SrAg2 (Imma), r2SCAN structure, axes a < b < c | r2SCAN + Boltzmann transport with a constant mean free path (remark: not checked against measurements) | three-axis-averaged transverse orbital Δρ/ρ(0) at Bℓ = 100 T nm (ℓ the mean free path) 2.2 % | three-axis-averaged transverse orbital Δρ/ρ(0) at Bℓ = 1000 T nm (ℓ the mean free path) 51 % | longitudinal Lorentz-force magnetoresistance Δρ/ρ_0 (three-axis mean, B × mean free path = 100 T nm) 1.2 % | longitudinal Lorentz-force magnetoresistance Δρ/ρ_0 (three-axis mean, B × mean free path = 1000 T nm) 18 %
LaRhSi (P213, cubic), after r2SCAN structural relaxation | PBEsol + Boltzmann transport with a constant mean free path (remark: not checked against measurements) | three-axis-averaged transverse orbital Δρ/ρ(0) at Bℓ = 100 T nm (ℓ the mean free path) 0.85 % | three-axis-averaged transverse orbital Δρ/ρ(0) at Bℓ = 1000 T nm (ℓ the mean free path) 44 % | longitudinal Lorentz-force magnetoresistance Δρ/ρ_0 (three-axis mean, B × mean free path = 100 T nm) 0.34 % | longitudinal Lorentz-force magnetoresistance Δρ/ρ_0 (three-axis mean, B × mean free path = 1000 T nm) 12 %
NbVP (Pnma, orthorhombic), structure optimized with r2SCAN, axes chosen so that c > a > b | r2SCAN+SOC + Boltzmann transport with a constant mean free path (remark: not checked against measurements) | three-axis-averaged transverse orbital Δρ/ρ(0) at Bℓ = 100 T nm (ℓ the mean free path) 3.9 % | three-axis-averaged transverse orbital Δρ/ρ(0) at Bℓ = 1000 T nm (ℓ the mean free path) 76 % | longitudinal Lorentz-force magnetoresistance Δρ/ρ_0 (three-axis mean, B × mean free path = 100 T nm) 1.4 % | longitudinal Lorentz-force magnetoresistance Δρ/ρ_0 (three-axis mean, B × mean free path = 1000 T nm) 23 %
Ba7Al13 (P-3m1, trigonal), after r2SCAN structural relaxation | r2SCAN + Boltzmann transport with a constant mean free path (remark: not checked against measurements) | three-axis-averaged transverse orbital Δρ/ρ(0) at Bℓ = 100 T nm (ℓ the mean free path) 2.1 % | three-axis-averaged transverse orbital Δρ/ρ(0) at Bℓ = 1000 T nm (ℓ the mean free path) 81 % | longitudinal Lorentz-force magnetoresistance Δρ/ρ_0 (three-axis mean, B × mean free path = 100 T nm) 0.59 % | longitudinal Lorentz-force magnetoresistance Δρ/ρ_0 (three-axis mean, B × mean free path = 1000 T nm) 7.8 %